Simulation summary

vdW-DF3-opt2 gives a neutral Nb-on-W antisite (site 1 of 2) in NbWS4 (R3m) (36-atom cell, from the pure elements) (remark: doubtful: it includes the strain energy of another functional's geometry) a ΔE_f of -0.8 eV.
DFT-PBEsol gives neutral antisite Ge on the Sn sublattice in Nb3Mo3SnGe (R3, #146) (relative to the pure elements, supercell of 32 atoms) a ΔE_f of -0.8 eV.
DFT (r2SCAN) gives a neutral Pd vacancy in Sc2PdAu (P4/mmm) (32-atom cell, from the pure elements) a ΔE_f of 2.2 eV.
N12 predicts that neutral antisite Pt on the Fe sublattice (site 3 of 3) in Fe14CoPt (Pm-3m, #221) (relative to the pure elements, supercell of 32 atoms) (remark: doubtful: it includes the strain energy of another functional's geometry) has a ΔE_f of -0.4 eV.
r2SCAN+rVV10 gives a neutral Sr vacancy in SrCaMgPAs (Cmc21, #36) (relative to the pure elements, supercell of 60 atoms) a ΔE_f of 5.3 eV.
DFT (r2SCAN) predicts that neutral antisite Ti on the Al sublattice in Ti2CuAl3 (P63/mmc, #194) (relative to the pure elements, supercell of 36 atoms) has a ΔE_f of 1.2 eV.
AM05 predicts that neutral antisite Li on the Os sublattice in Ba2LiOsO6 (Fm-3m, #225) (relative to the pure elements, supercell of 40 atoms) (remark: doubtful: it includes the strain energy of another functional's geometry) has a ΔE_f of 7.2 eV.
SOGGA predicts that a neutral Ca vacancy (next to 3 Ca, 12 Ni and 1 Y) in Ca3YNi8 (Cm, #8) (relative to the pure elements, supercell of 36 atoms) (remark: doubtful: it includes the strain energy of another functional's geometry) has a ΔE_f of 1.3 eV.
DFT (r2SCAN) gives a neutral Ge vacancy in BaZn2AlGe (I4mm, #107) (relative to the pure elements, supercell of 25 atoms) (remark: doubtful) a ΔE_f of 1.8 eV.
hybrid DFT (HSE06) gives neutral antisite Ga on the P sublattice (next to 1 Ga and 3 In) in In4Ga2P3Sb3 (C2, #5) (relative to the pure elements, supercell of 24 atoms) (remark: doubtful: it includes the strain energy of another functional's geometry) a ΔE_f of 1.8 eV.
DFT (r2SCAN) predicts that neutral antisite Ga on the As sublattice (site 6 of 6) in GaAl6As6Sb (R3m, #160) (relative to the pure elements, supercell of 42 atoms) (remark: doubtful) has a ΔE_f of 3.1 eV.
DFT (LDA) predicts that a neutral As vacancy (next to 4 Nb and 2 Ta) in TaNb7As3P5 (C2, #5) (relative to the pure elements, supercell of 32 atoms) (remark: doubtful: it includes the strain energy of another functional's geometry) has a ΔE_f of 4.3 eV.